DFT results

Compound; Symmetry; Theory; Result
Ta5Nb6Rh; Cmmm; r2SCAN meta-GGA; ρλ product along the least favorable axis 10.7 ×10⁻¹⁶ Ω m²
monoclinic FeCo2Pt6 intermetallic; No. 12; r2SCAN meta-GGA; "bare plasma frequency ω_pl 4.08 eV; rms electron group velocity at E_F 3.67 ×10⁵ m/s; bulk resistivity × electron mean free path 13.3 ×10⁻¹⁶ Ω m²; plasma frequency along the direction where it is lowest 3.95 eV; maximum plasma frequency 4.18 eV; best-axis ρλ 12.2 ×10⁻¹⁶ Ω m²"